Calculated properties

## dissociation of Ru(C6H6)⁺ into Ru⁺ and C6H6 in the gas phase
ωB97M-V//ωB97X-D3(BJ) results
remark: not checked against measurements; unsure, as CCSD(T) disagrees; an atom's spin-orbit lowering may be too small
D(0 K): 2.64 eV

## gaseous ZnHPh⁺, doublet, cation of: hydrido(phenyl)zinc
ωB97X-D3(BJ) results
q_Hirshfeld(Zn): 0.55 e
Hirshfeld (stockholder) charge of the terminal H directly attached to the central Zn: -0.10 e
Hirshfeld charge on the phenyl ligand: 0.55 e
Hirshfeld spin density on Zn: 0.06
net Hirshfeld spin population at the lone H ligand of the central Zn: 0.01
Hirshfeld spin population on the phenyl ligand: 0.93

## amorphous-phase Na2Si2O5, reaction Si-O + H2O → Si-OH + H-O of one molecule with one Si-O bond, at one 1.57 Å bond picked for a low transition state, with the attacked Si bonded to 4 O, and the leaving O to 1 Si and 3 Na at angles of 119°, 119° and 120° to the bond, with the molecule beside it, before it reacts
r²SCAN+rVV10 results
remark: a learned potential made the glass; other bonds change too
QTAIM charge of the attacked Si center: 3.23 e
net Bader charge on the departing O: -1.61 e
Bader charge of the oxygen from the molecule: -1.34 e
QTAIM charge of the transferred H atom: 0.62 e

## reaction Al(acac)(CH3)* → Al(acac)* + CH3* on Al/Co-terminated CoAl(110), acac: acetylacetonate
harmonic transition-state theory on r²SCAN+rVV10//rev-vdW-DF2 results
remark: the same calculation in rev-vdW-DF2 missed its lab check on barriers; the program warned about an electronic state; the slab's lower magnetic state isn't used
log10 of the rate constant of the forward reaction in s⁻¹ at 200 °C: 8.5
log10 of the rate constant of the forward reaction in s⁻¹ at 300 °C: 9.5
log10 of the rate constant of the forward reaction in s⁻¹ at 400 °C: 10.3

## boron nitride [F-43m, cubic], C at the B position
DD-RSH-CAM results
remark: this method missed its lab check
transition level ε(+1/-1) measured from the VBM: 5.65 eV
transition level ε(+1/-1) measured down from the CBM: 0.90 eV

## zirconium trialuminide [I4/mmm, tetragonal], Co at the Al position, Al sublattice 4d, Strukturbericht D0_23
RPBE + defect scattering theory results
remark: not checked against measurements; it's magnetic in only some functionals
average residual resistivity per at.% over crystal directions, dilute limit: 42.6 μΩ cm per at.%

## Cu substituting for Si at the Σ5 (210)[001] symmetric tilt grain boundary in diamond-cubic Si, charge state 0, one solute atom per 0.99 nm²
r2SCAN results
remark: not checked against measurements
minimum segregation energy over all sites, relative to a substitutional site in bulk Si (negative if bound): -0.78 eV

## IGZO [P2/m, monoclinic], pair made of the O self-interstitial and Hf at the In position, Ga and Zn ordered in rows, charge +2, spin 1/2, on the In site with 6 O at a mean 2.19 Å, about Cs symmetry, nucleus: In with 6 O at 2.09 to 2.27 Å, 2.98 Å from the atom with the most spin, mean of 2 alike
DD-PBE0 on HSE06 geometries results
e²Qq/h of ¹¹⁵In: 181 MHz
net spin within the atom's Voronoi cell: 0.005 electrons

## solid Pt(C8H8F6NO2)2 (C8H8F6NO2 has SMILES COCCN=C(C=C([O-])C(F)(F)F)C(F)(F)F), molecular crystal, P-1, Z = 2 per primitive cell, hypothetical packing taken from the Pd analogue, ordered model of a disordered structure
r²SCAN-D4//rev-vdW-DF2 results
remark: the same calculation in rev-vdW-DF2 missed its lab check on differences between like compounds
static-lattice sublimation energy: 136.9 kJ mol⁻¹
latent heat of sublimation at 298 K, estimated by subtracting 2RT from the static energy: 132.0 kJ mol⁻¹
D4 dispersion correction to the static sublimation energy: 87.9 kJ mol⁻¹

## zirconium germanide Zr5Ge3 [P63/mcm, hexagonal], r2SCAN-relaxed structure
LAK + Boltzmann transport with a constant relaxation time results
remark: the same calculation in r2SCAN missed its lab check on Hall coefficients for a constant mean free path
ordinary low-field Hall coefficient RH for B ∥ a at 295 K (negative for electrons): -0.028 ×10⁻¹⁰ m³/C
low-field ordinary RH (295 K, H ∥ c): 13.5 ×10⁻¹⁰ m³/C
ordinary Hall coefficient R0 in the weak-field limit at 295 K, averaged over directions (negative for electron-like carriers): 4.47 ×10⁻¹⁰ m³/C

## the aqueous cleavage of the Si-O bond of Si(OSiH3)2(OH)-OSiH3 (a cluster model of SiO2) by water (helped by NH3), 3 further explicit waters, etchant at 1 mol/L, associative path
LC-ωPBE-D3(BJ)/SMD//B3LYP-D4 results
remark: this method missed its lab check; the change with temperature is unreliable
log10 of the Eyring rate constant per bond (s⁻¹) at 80 °C and 1 M etchant: 2.3

## (O2)_i in a-GaZnO (Ga:Zn = 5:1), site beside a cavity, triplet O2 when q = 0, no metal–O bond at either end
DD-PBE0 results
remark: a learned potential made the glass; not checked against measurements, and a related check on crystals missed; one site in one model
effective correlation energy U_eff: 0.09 eV

## iridium [Fm-3m, cubic], P randomly substituted for Ir, 2.9 defects per 100 lattice sites
PBEsol results
density of states at the Fermi level: 0.90 states/(eV atom)

## amorphous In-Ga-Zn oxide (In:Ga:Zn = 4:1:1), H atom (neighbours Zn at 1.70 Å (which has 4 O); nearest O at 2.25 and 2.33 Å) with the most spin in its sphere at interstitial H (charge 0; as H on metal; nearest metals Zn at 1.7 Å, In at 2.5 Å, In at 2.7 Å, Zn at 2.9 Å and In at 3.1 Å)
r2SCAN results
remark: a learned potential made the glass; the structure isn't a minimum in HSE06; this form is never the stable one in HSE06
isotropic part of the ¹H hyperfine tensor: 910 MHz
smallest-magnitude principal value of the ¹H hyperfine tensor: 909 MHz
intermediate-magnitude principal value of the ¹H hyperfine tensor: 910 MHz
¹H hyperfine coupling tensor principal component (largest in magnitude): 911 MHz

## the reaction MoCl4* + Si* → MoCl3* + SiCl* on Si-terminated Mo3Si(110)
rev-vdW-DF2 results
remark: this method puts whole depositions too far uphill
reaction energy relative to isolated adsorbed species, without coadsorbate interactions: -0.32 eV

## WBr5(a) → WBr4(a) + Br(a) on the Si-terminated (112) face of the tetragonal polymorph of WSi2
harmonic transition-state theory on r²SCAN+rVV10//rev-vdW-DF2 results
remark: the same calculation in rev-vdW-DF2 missed its lab check on barriers; the barrier may be too low, as DFT didn't follow the whole path
log10 of the rate constant of the forward reaction in s⁻¹ at 200 °C: 11.8
log10 of the rate constant of the forward reaction in s⁻¹ at 300 °C: 11.9
log10 of the rate constant of the forward reaction in s⁻¹ at 400 °C: 12.1
log10 of the reaction probability per gas-surface collision at 300 °C: 0.0

## one added water molecule (whole or as two hydroxyls) in amorphous Ga-Zn oxide (Ga:Zn = 1:2), at a site beside a void where it rests at charge 0 as two hydroxyls, with O bonded to Ga at 1.87 Å, Zn at 1.98 Å, and O bonded to Zn at 1.95 Å, Zn at 2.03 Å, Zn at 2.05 Å
r2SCAN results
remark: a learned potential made the glass; not checked against measurements, and a related check on crystals missed; one site in one model; includes a lasting rearrangement of the glass
energy difference ΔE (two hydroxyls minus intact molecule): -0.74 eV

## rutile germanium dioxide, Hf at the Ge position, 1 × 10²⁰ neutral defects per cubic centimeter
r²SCAN + T-matrix and Boltzmann transport results
remark: this method missed its lab check
mean phonon-defect scattering rate at 1.5 THz (force-constant perturbation only): 0.24 ns⁻¹
mean phonon-defect scattering rate at 2 THz (force-constant perturbation only): 0.95 ns⁻¹
mean phonon-defect scattering rate at 3 THz (force-constant perturbation only): 82 ns⁻¹
mean phonon-defect scattering rate at 4 THz (force-constant perturbation only): 27 ns⁻¹
mean phonon-defect scattering rate at 6 THz (force-constant perturbation only): 50 ns⁻¹
mean phonon-defect scattering rate at 8 THz (force-constant perturbation only): 56 ns⁻¹

## single W atom on freestanding graphene with a divacancy whose 4 edge carbons each bind a single H, transition-state structure for through-plane migration across the sheet
r²SCAN+rVV10 results
perpendicular distance from the mid-plane of the sheet: 1.93 Å
net atomic charge of W from Bader analysis: 0.69 e
Hirshfeld-partitioned spin magnetization on W: 1.85 μB
total spin magnetic moment: 2 μB
nearest-neighbor W–H distance: 1.78 Å
nearest-neighbor W–C distance: 1.97 Å

## the reaction SiF3N(CH3)2* → SiF2N(CH3)2* + F* on Si-terminated NbSi2(10-12)
optB88-vdW//rev-vdW-DF2 results
remark: not checked against measurements
reaction energy relative to isolated adsorbed species, without coadsorbate interactions: -0.73 eV

## MoO(OH) adsorbed on Si-terminated hexagonal MoSi2(10-11)
RPBE//rev-vdW-DF2 results
remark: the same calculation in rev-vdW-DF2 missed its lab check
formation energy, ΔE_form, using solid Mo, H2O gas and H2 gas as references: -0.96 eV

## gaseous Sc(MeCp)3, name: tris(methylcyclopentadienyl)scandium
ωB97X-D3(BJ) results
shortest distance from the central scandium atom to a ligand carbon atom: 2.504 Å
longest Sc–C distance from the central atom to a ligand: 2.625 Å
MeCp-Sc-MeCp angle: 120 degrees

## AlH2(N(CH3)3) adsorbed on the Ru(0001) surface
rev-vdW-DF2 results
minimum adsorbate–surface Al–Ru distance: 2.42 Å
minimum adsorbate–surface H–Ru distance: 1.72 Å
internal Al-N bond length of the adsorbate: 2.00 Å
internal C-N bond length of the adsorbate: 1.49 Å
internal Al-H bond length of the adsorbate: 1.87 Å

## Mn substituting for Si at the coincidence interface of C54 TiSi2(001) with Si-terminated 3C-SiC(111), one solute atom per 0.59 nm², matched at 3:7 surface cells, rotated by 10.7°, SiC strained by 1.6% and 1%, with a the shortest axis and c the longest
PBEsol results
remark: the same calculation in r2SCAN missed its lab check; an idealized interface, with no sites tried inside the SiC; includes a transfer of charge that parted faces wouldn't have
Rice-Wang embrittlement energy per solute atom, signed negative for embrittlers and positive for cohesion enhancers, solute ending up on the SiC fracture surface: 2.04 eV

## gaseous HCO⁻, singlet, anion of: formyl radical
ωB97X-D3(BJ) results
r(C-O): 1.232 Å
r(C-H): 1.220 Å
∠H–C–O: 110 degrees

## CoSi [P213], randomly placed Si atoms on Co sites, 12.0 per 100 lattice sites, or 24% of the Co sites
r²SCAN on PBEsol geometries results
remark: the lattice partly rebuilt itself on relaxing; a cell changed shape, which a film might not allow; not fully relaxed
density of states at the Fermi level: 0.38 states/(eV atom)

## theta-alumina, N at the O position, charge +2, spin 1/2, on the O site with 3 Al at a mean 1.83 Å, about C1 symmetry, nucleus: O with 1 N at 1.38 Å and 2 Al at 1.85 to 2.24 Å, 1.38 Å from the atom with the most spin
HSE06 results
¹⁷O principal hyperfine coupling constant (smallest in magnitude): 12.1 MHz
principal component of A(¹⁷O) with the second-largest magnitude: 14.4 MHz
¹⁷O principal hyperfine coupling constant (largest in magnitude): -95.3 MHz
core spin-polarisation contribution to A_iso(¹⁷O): 28.4 MHz

## clean (110) surface of tungsten, reaction Mo(CO)6 → Mo(CO)5* + CO* at a full inhibitor layer of trichloro(propyl)silane (bound by Si(nPr)Cl3 → SiC3H7* + 3 Cl*; 1.3 per nm²), 1.48 nm² surface unit cell, gas-phase pressure of 10 Pa
transition-state theory on rev-vdW-DF2//r²SCAN+rVV10 results
remark: not checked against measurements; an unconfirmed saddle; the inhibitors move aside, over an unknown barrier; the product can fall back, so it assumes a further step that takes 1 s; with estimated vibrations
base-10 logarithm of the per-site net rate in s⁻¹ at 150 °C, assuming no competing reactions: 1.8
base-10 logarithm of the per-site net rate in s⁻¹ at 250 °C, assuming no competing reactions: 1.5
base-10 logarithm of the per-site net rate in s⁻¹ at 350 °C, assuming no competing reactions: 1.2

## excess Cu atom in non-crystalline Ta2O5, averaged over the lowest-energy site in each cell
r²SCAN+rVV10 on r²SCAN geometries results
remark: not checked against measurements; a learned potential made the glass
transition level ε(+2/+1) measured from the VBM: 1.89 eV

## gaseous BMeBr2⁻, doublet, anion of: dibromo(methyl)borane
ωB97X-D3(BJ) results
q_Hirshfeld(B): -0.14 e
net Hirshfeld charge on the Me ligand: -0.24 e
partial charge per Br atom (Hirshfeld): -0.31 e
Hirshfeld spin density on B: 0.67
methyl Hirshfeld spin population: 0.11
Hirshfeld spin population per Br atom: 0.11

## 4H-silicon carbide, pair made of B at the Si position and B at the C position, 4H polytype, charge -1, spin 1/2, on the hexagonal site of Si and the quasi-cubic site of C, about Cs symmetry, nucleus: B with 3 Si at 1.93 to 1.94 Å and 1 B at 2.05 Å, part of the defect and with the most spin
HSE06 results
remark: in a test radical the isotropic part was over 25% off the all-electron value
smallest-magnitude principal value of the ¹¹B hyperfine tensor: 26.4 MHz
intermediate-magnitude principal value of the ¹¹B hyperfine tensor: 26.5 MHz
principal ¹¹B hyperfine coupling constant with the largest absolute value: 102 MHz
core spin-polarisation contribution to the ¹¹B Fermi contact term: -30.6 MHz

## amorphous Si3N4 with 4.3 NH2 and 4.3 NH per nm², (2,4-dimethylpentadienyl)(ethylcyclopentadienyl)ruthenium adsorbed on a full inhibitor layer of acetylacetone (enol) (bound by Hacac + NH2* → C5H7O2* + NH3; 3.4 per nm²), less one molecule per cell,, 1.16 nm² cell
HSE06-D3(BJ)//r²SCAN+rVV10 results
remark: not checked against measurements; crowded by its periodic images; one patch of a glass that a learned potential made; the slab has a lower form
non-dissociative adsorption energy (negative if bound): -0.89 eV